DFT results

monoclinic Ir2SOCl2 (space group Pm) by vdW-DF-C09 => volume 16.8 Å³/atom
monoclinic Ba2Sb2O5 (space group P2_1/c) by r2SCAN meta-GGA => volume 18.0 Å³/atom
monoclinic MgHgSe2 (space group Cm) by r2SCAN meta-GGA => volume 27.8 Å³/atom
Mg2CuGaSe4 (space group I-42m), +0.8% uniaxial strain along [110] by DFT (PBEsol) => volume 23.8 Å³/atom